Crystal & System & Functional & Remark & Result \\
\hline
F-passivated Si(001)-(2×1) & reaction H(g) + F* → HF(g) (abstraction by a radical) at a surface Si atom, in-plane supercell area 2.36 nm² & HSE06-D3(BJ)//r²SCAN+rVV10 & not checked against measurements & reaction energy (from the separated reactants to the separated products) -0.35 eV \\
InGaZnO4 (amorphous) & O atom (bonded to 2 In and 2 Zn; 3.58 Å from the defect) at an O vacancy (charge 0; the missing O was bonded to 2 Ga and 2 Zn; nearest metals Ga at 1.4 Å, Zn at 1.6 Å, Zn at 2.3 Å, Ga at 2.4 Å and Zn at 3.5 Å) & HSE06 on r²SCAN geometries & such values missed their lab check; a learned potential made the glass; the sign means little, as η is near 1 & quadrupole coupling C_Q of ¹⁷O -0.97 MHz \\